## reaction Co(tmeda)Cl2* → Co(CH3N(CH2)CH2CH2N(CH3)CH3)Cl2* + H* on Si-terminated CoSi2(111) precovered with 8.1 Cl per nm², 1.49 nm² cell, tmeda: tetramethylethylenediamine
harmonic transition-state theory on r2SCAN+rVV10//rev-vdW-DF2 results
remark: the same calculation in rev-vdW-DF2 missed its lab check on clean surfaces' barriers; the surface itself rearranges; the barrier may be far too high, as the path may not begin at the reactant's lowest pose; may be too fast, as any rise to the separated fragments isn't counted
lg(k_fwd/s⁻¹) at 200 °C: -17.4
lg(k_fwd/s⁻¹) at 300 °C: -12.4
lg(k_fwd/s⁻¹) at 400 °C: -8.8

## amorphous SiO2 surface with 4.1 OH groups per nm², band of the wag of CH2 bonded to C and Si (mixed with the rock of CH3 bonded to C; one mode per cell) at the reacting site before the step O-H* + O-Si(nPr)Cl2* → (O)2Si(nPr)Cl* + HCl (earlier: Si(nPr)Cl3 binds at O-H and loses Cl as HCl), 1.5 nm² surface cell
rev-vdW-DF2 results
remark: not checked against measurements; one small patch, and a learned potential made the glass
infrared band strength per cell for out-of-plane polarisation: 0.8 km/mol

## hydroxyl-terminated α-Al2O3(0001) at a bridging OH coverage of 15.3 nm⁻², O atom (in C4H10O2Si; bonded to C and Si; accepting an H bond from O; one of 2 alike) of the adsorbed product of the step O-H* + O-Si(OEt)3* → (O)2Si(OEt)2* + EtOH (earlier: Si(OEt)4 binds at O-H and loses OEt as EtOH), areal coverage of 0.73 per square nanometer
r2SCAN+rVV10 results
remark: the product may have lower forms
r(O-C): 1.44 Å
r(O-Si): 1.64 Å
hydrogen-bond distance to the H of the donor O–H group: 1.91 Å
vertical offset Δz from the highest non-H atom of the pre-adsorption surface: 2.2 Å

## AlN (space group P6_3mc) doped with 6.7×10²⁰ cm⁻³ of Si replacing 1.39% of the Al atoms, neutral dopant superlattice, lattice fixed at the undoped r2SCAN value, C_s site, without SOC
TASK on r2SCAN geometries results
remark: not checked against measurements; another form is close in energy, and other methods may prefer it
VBM energy of the doped crystal relative to the pristine VBM, after alignment at the host cores: -0.009 eV
spectral weight retained by the valence band edge: 98 %
Si-projected weight of the valence-band edge: 0.1 %
difference in valence band edge energy between spin channels (minority minus majority): 0.005 eV
host-core-aligned shift of the conduction band minimum (CBM) with doping: -0.010 eV
retained spectral weight at the conduction band minimum (CBM): 90 %

## c-BN, boron-site magnesium, charge 0, spin 1/2, about C3v symmetry, nucleus: B with 4 N at 1.53 to 1.57 Å, 1.53 Å from the atom with the most spin, mean of 3 alike
DD-PBE0 on HSE06 geometries results
isotropic ¹¹B hyperfine coupling constant: -17.0 MHz
dipolar hyperfine coupling T of ¹¹B (A∥ = a_iso + 2T): 1.57 MHz
¹¹B quadrupolar coupling constant C_Q: 0.40 MHz
atomic spin population (Voronoi partitioning): -0.005 electrons

## amorphous indium gallium zinc oxide with an atomic ratio of In:Ga:Zn = 1:2:1, O atom (of a hydroxyl; neighbours Ga at 1.96 Å (which has 5 O), Zn at 2.06 Å (3 O); H at 0.969 Å; 0.97 Å from the defect) at interstitial H (charge -1; as a hydroxyl; nearest metals Zn at 2.5 Å, Ga at 2.5 Å, Ga at 2.6 Å, Zn at 2.9 Å and Ga at 3.1 Å)
r2SCAN results
remark: not checked against measurements; a learned potential made the glass; it may ionize in a larger cell; metals trap two of the electrons, and in HSE06 such forms are almost never as stable as charge +1; includes a lasting rearrangement of the glass; without the cell's charged background, about 0.2 eV higher per unit of positive charge; with the core hole its sign may differ
initial-state O 1s core-level binding energy shift relative to the O average in the defect-free film: -0.30 eV
defect-induced initial-state shift in the O 1s binding energy of the same atom: -0.43 eV

## BaSnO3 (110) (Pm-3m, #221), cubic perovskite structure, 17.5 Å slab, relaxed in the 1×1 cell, a cut that shares one atomic plane's atoms between the two sides, with O outermost on both sides, for the Sn atom 1.26 Å below the outermost atom
r2SCAN results
remark: may depend on the slab's thickness
outward displacement from the ideal bulk position: -0.08 Å
lateral displacement relative to the bulk-terminated position: 0.05 Å
net Bader charge: 2.38 e
d_min(Sn-O): 1.941 Å

## fluorinated monoclinic HfO2(-111), with 18.3 F per nm², one impact of a neutral 25 eV Ar atom, incident at 75° from the normal, on a line that passes 0.66 Å from F 1.8 Å above the top and 1.29 Å from F 1.0 Å above the top, slab at 0 K, depths below the host's highest atom, negative above it
r2SCAN molecular dynamics results
remark: one trajectory, not a mean
instantaneous penetration depth of the projectile at 1.2 fs: -4.67 Å
instantaneous penetration depth of the projectile at 7.1 fs: -4.50 Å
instantaneous penetration depth of the projectile at 13 fs: -4.33 Å
instantaneous penetration depth of the projectile at 18.9 fs: -4.17 Å
instantaneous penetration depth of the projectile at 24.9 fs: -4.02 Å
instantaneous penetration depth of the projectile at 30.8 fs: -3.87 Å

## beta-Ga2O3 (C2/m, #12), gallium-site germanium next to gallium-site magnesium, ground-state structure at each charge state q
DD-r2SCAN results
remark: not checked against measurements
P_min (q = 0), lowest principal value of the elastic dipole tensor P_ij (P > 0 for expansion): 0.9 eV
P_2 (q = 0), elastic dipole tensor eigenvalue with P_1 ≤ P_2 ≤ P_3 (positive for expansion): 1.9 eV
highest principal component of the elastic dipole tensor, P_max (charge state 0, positive for expansion of the host): 3.1 eV

## otherwise H-covered Ge(110), reaction SbCl3(g) → SbCl2* + Cl* (dissociative adsorption) at two bonded surface atoms (bare Ge and bare Ge), 1.36 nm² cell
HSE06-D3(BJ)//r2SCAN+rVV10 results
remark: not checked against measurements
adsorption energy before reaction (negative if bound): -0.77 eV
reaction energy relative to the separated reactants: -2.31 eV

## AlN, aluminum-site silicon next to aluminum-site zirconium, charge 0, spin 1, about C1 symmetry, nucleus: Al with 4 N at 1.89 to 1.94 Å, 2.8 Å from the atom with the most spin
PBEsol on HSE06 geometries results
remark: the isotropic part lacks core polarization
isotropic ²⁷Al HFCC: 2.68 MHz
²⁷Al dipolar hyperfine coupling b (A_∥ = a_iso + 2b): 2.00 MHz

## monoclinic ZrO2 (P21/c, #14), oxygen-site carbon next to zirconium-site titanium, charge +1, spin 1/2, on the O site with 3 Zr at a mean 2.09 Å, about C1 symmetry, nucleus: Zr with 7 O at 2.03 to 2.38 Å, 3.16 Å from the atom with the most spin
HSE06 results
remark: hardly checked against measurements for such a metal; this charge is never the stable one; the isotropic part lacks core polarization
⁹¹Zr anisotropic hyperfine coupling constant b (A∥ = a + 2b): -2.43 MHz

## amorphous In-Ga oxide (In:Ga = 1:1), O atom (bonded to 2 In and 1 Ga; 3.48 Å from the defect) at an O vacancy (charge +2; the missing O was bonded to 3 Ga; nearest metals Ga at 2.2 Å, Ga at 2.2 Å, Ga at 2.8 Å, Ga at 2.9 Å and Ga at 3.5 Å)
LAK on r2SCAN geometries results
remark: such values missed their lab check; a learned potential made the glass
¹⁷O quadrupole coupling C_Q (eQV_zz/h): 4.58 MHz

## H3O⁺-assisted hydrolysis of Si(OH)2F–OSi(OH)3 (a cluster mimicking SiO2) at the Si–O bond in water, extra explicit waters: 4, etchant: 1 M, mechanism: associative
ωB97M-V/SMD//B3LYP-D4 results
remark: this method missed its lab check; probably too high, as the hydronium must stay beside the bond
gas-phase electronic term ΔE‡_gas of the Gibbs energy of activation at 25 °C: 26.7 kJ/mol
continuum solvation component of the Gibbs free energy barrier at 25 °C: -38.2 kJ/mol
ΔZPE‡ at 25 °C: 12.6 kJ/mol
thermal enthalpy contribution to the Gibbs free energy of activation at 25 °C: -9.8 kJ/mol
−TΔS contribution to ΔG‡ at 25 °C: 76.9 kJ/mol

## interstitial O near the Si2N2O/Si(001) interface, 0.3 Å from interface 2 into the Si, 2×Si bonds at Q = 0, 2×Si bonds at Q = -2, E_F at Si valence-band top, chemical potential from the isolated O2 molecule
HISS results
remark: one site in one model; not checked against measurements
E_form(q = 0): -3.70 eV

## CdI2-type HfS2, gold interstitial defect
r2SCAN+rVV10 with HSE06 band edges results
remark: a lower state may be missing; spin-orbit coupling matters here, and is left out; less sure for a partly filled d or f shell; a charge may not be stable
(2+/+) thermodynamic transition level above the valence band edge: 0.54 eV
(2+/+) thermodynamic transition level below the conduction band edge: 1.32 eV

## the reaction Ru(dmpd)2* → Ru(dmpd)* + dmpd* on Ru(10-15) precovered with 5.9 O per nm², 1.69 nm² cell, dmpd: 2,4-dimethylpentadienyl
RPBE//rev-vdW-DF2 results
remark: the layer rearranges into a higher form than its reference, and a lower one may exist; the search may have missed a lower arrangement of the layer; only an estimate, as no saddle converged; DFT didn't follow the whole path; the reactant is unbound in this method, so this means little; the top lies below the separated reactants or products
forward activation barrier from the adsorbed reactant: -0.05 eV

## gaseous SnF4(NHMe2), name: (dimethylamine)tetrafluorotin
binary-encounter-Bethe (BEB) theory on G0W0 levels//ωB97X-D3(BJ) results
remark: not checked against measurements
total cross section for ionization by electron impact at 15 eV: 0.305 Å²
total cross section for ionization by electron impact at 20 eV: 3.01 Å²
total cross section for ionization by electron impact at 30 eV: 8.00 Å²
total cross section for ionization by electron impact at 50 eV: 13.1 Å²
total cross section for ionization by electron impact at 70 eV: 14.9 Å²
total cross section for ionization by electron impact at 100 eV: 15.4 Å²

## amorphous Ga-Zn-O with Ga:Zn = 1:2, O atom (bonded to 1 Ga and 3 Zn; 3.11 Å from the defect) at an O vacancy (charge 0; the missing O was bonded to 4 Zn; nearest metals Zn at 1.5 Å, Zn at 1.6 Å, Zn at 1.9 Å, Zn at 2.2 Å and Zn at 3.1 Å)
LAK on r2SCAN geometries results
remark: such values missed their lab check; a learned potential made the glass
¹⁷O quadrupole coupling C_Q (eQV_zz/h): 1.39 MHz

## gaseous SiCl4(NHMe2), name: tetrachloro(dimethylamine)silicon
binary-encounter-Bethe (BEB) theory on G0W0 levels//ωB97X-D3(BJ) results
remark: not checked against measurements
total cross section for ionization by electron impact at 12 eV: 0.531 Å²
total cross section for ionization by electron impact at 15 eV: 3.38 Å²
total cross section for ionization by electron impact at 20 eV: 9.31 Å²
total cross section for ionization by electron impact at 30 eV: 17.6 Å²
total cross section for ionization by electron impact at 50 eV: 24.1 Å²
total cross section for ionization by electron impact at 70 eV: 25.2 Å²

## grain-boundary N in fcc Cu (Σ7 twist, (111) plane), 1.16 nm² per solute atom
PBEsol results
remark: the same calculation in r2SCAN missed its lab check
segregation energy from interstitial solution in bulk copper to the energetically most favourable site (negative if bound): -0.67 eV

## bare Al(111), band of the symmetric N-C stretch of CH3 bonded to N (one mode per cell) at the reacting site after the step SiMe3* → SiMe2* + Me* (earlier: SiMe3(NMe2) dissociates at its bond to NMe2), 1.1 nm² cell
rev-vdW-DF2 results
remark: not checked against measurements; the product may have lower forms
infrared band strength per cell for out-of-plane polarisation: 12 km/mol

## CuAu-I ordered InGaAs2 (P-4m2, #115), gallium-site rhodium, total magnetic moment 1 μB for q = +1 and 2 μB for q = 0
HISS results
remark: the spin is unsure
configuration-coordinate difference ΔQ between the q = +1 and q = 0 equilibrium geometries: 2.74 amu^½ Å
largest single-atom relaxation between charge states +1 and 0: 0.12 Å

## magnesium- and molybdenum-codoped wurtzite GaN, with 37.5% and 12.5% of cation sites occupied, respectively, fully relaxed Ga24Mg18Mo6N48 supercell, one special quasi-random structure
r2SCAN+rVV10 results
remark: not checked against measurements
a lattice parameter: 3.293 Å
c lattice parameter: 5.192 Å

## gaseous SiCl(OH)3, name: chlorotrihydroxysilane
binary-encounter-Bethe (BEB) theory on G0W0 levels//ωB97X-D3(BJ) results
remark: not checked against measurements
ionization rate constant K_iz for Maxwellian electrons at T_e = 2 eV: 1.1e-16 m³/s
ionization rate constant K_iz for Maxwellian electrons at T_e = 3 eV: 1.3e-15 m³/s
ionization rate constant K_iz for Maxwellian electrons at T_e = 5 eV: 1.1e-14 m³/s
ionization rate constant K_iz for Maxwellian electrons at T_e = 10 eV: 6.7e-14 m³/s

## amorphous In-Ga-O with In:Ga = 1:5, O atom (neighbours Ga at 1.87 Å (which has 4 O), Ga at 1.90 Å (4 O), Ga at 2.03 Å (4 O); 2.38 Å from the defect) at an O vacancy (charge 0; the missing O was bonded to 1 In and 2 Ga; nearest metals Ga at 1.4 Å, In at 1.7 Å, Ga at 2.6 Å, Ga at 3.5 Å and Ga at 3.5 Å)
r2SCAN results
remark: not checked against measurements; a learned potential made the glass; includes a lasting rearrangement of the glass; with the core hole its sign may differ
initial-state O 1s core-level binding energy shift relative to the O average in the defect-free film: 0.14 eV
defect-induced initial-state shift in the O 1s binding energy of the same atom: 1.16 eV

## CaF2 (Fm-3m), La on Ca's site next to a vacancy of Ca, in its lowest form at each charge
HSE06 results
remark: not checked against measurements
lowest principal value of the elastic dipole tensor for q = -1, E_F = E_VBM (positive = expansive): 10.2 eV
middle principal elastic dipole moment at charge -1, Fermi level at VBM (sign convention: positive expands the crystal): 11.0 eV
largest principal value of the elastic dipole tensor in charge state -1 with the Fermi level at the VBM (positive for lattice expansion): 12.1 eV

## bare (111)-oriented bixbyite Y2O3 surface, etch step *OH + *OH → *O + H2O(g) (H2O forming from OH and a neighbouring OH; once the site has reacted with 2 HCl), cell area 1.94 nm²
HSE06-D3(BJ)//r2SCAN+rVV10 results
calculated thin-slab E_gap incl. surface states after reaction and desorption of any volatile product: 4.28 eV
highest occupied eigenvalue of the reacted slab, referenced to the vacuum level, with no gas-phase products present: -6.79 eV
lowest unoccupied eigenvalue of the reacted slab, referenced to the vacuum level, with no gas-phase products present: -2.51 eV

## InGaZnO4 (P2/m, #10), oxygen-site nitrogen next to oxygen-site nitrogen, Ga and Zn ordered in rows, charge +2, spin 1, on the O site with 2 Ga and 2 Zn at a mean 1.99 Å and the O site with 3 In and 1 Zn at a mean 2.12 Å, about C1 symmetry, nucleus: In with 5 O at 2.08 to 2.31 Å and 1 N at 2.22 Å, 2.22 Å from the atom with the most spin
HSE06 results
remark: the ground state is unsure
¹¹⁵In nuclear quadrupole coupling constant: 154 MHz
nuclear quadrupole coupling asymmetry η: 0.58
atomic spin population (Voronoi partitioning): 0.038 electrons
s-orbital spin population in the atom's PAW sphere: 0.016 electrons
PAW-sphere p spin population of the atom: 0.020 electrons
d-projected spin magnetization within the atom's PAW sphere: 0.012 electrons

## glassy MgSiO3, reaction Mg-O + HCl → Mg-Cl + H-O of one molecule with one Mg-O bond, single 1.91 Å bond chosen for a low TS, attacked Mg in MgO_5 coordination, leaving O in OSi_1Mg_2 coordination with angles of 88° and 170° to the bond, in the product
r2SCAN+rVV10 results
remark: a learned potential made the glass; other bonds change too; the molecule falls apart with no barrier; the attacked bond doesn't fully break
net atomic charge on the attacked Mg (Bader): 1.71 e
leaving O Bader charge: -1.54 e
Bader charge q of the Cl from the incoming molecule: -0.83 e
QTAIM charge of the transferred H atom: 0.67 e

## Hf (P63/mmc), interstitial C at the I2 stacking fault on (0001)
r2SCAN results
d_NN(C), lowest-energy fault site: 2.247 Å
shortest interatomic distance to C at a site far from the fault: 2.24 Å
ΔV_rel at a site remote from the fault plane: 6.8 Å3

## heavily Cd-doped γ-InSe (R3m), [Cd] = 5.3×10²⁰ cm⁻³ (3.12% of In sites), bulk, supercell with neutral dopants, site next to 3 Se and 1 In in the lower (−z) half-layer, fixed undoped r2SCAN+rVV10 lattice, Wyckoff site symmetry 3m, spin-orbit coupling omitted
TASK on r2SCAN+rVV10 geometries results
remark: not checked against measurements; another form is close in energy, and other methods may prefer it
rigid-band Fermi energy measured downward from the valence band edge of the dopant-free host at matched hole density: 0.325 eV
N(E_F) of the undoped host with rigid bands at the same hole concentration: 2.8e+21 per eV per cm³